DFT results

Calculations on Cu2ZnSiS4 (Pmn21) (gap: HSE06, wavelength: 1550, thickness: 500) with r²SCAN+rVV10 with independent particles and HSE06's gap, at long wavelengths yield a long-wavelength refractive index (IPA) of 2.50 and an independent-particle birefringence Δn in the long-wavelength limit of 0.075.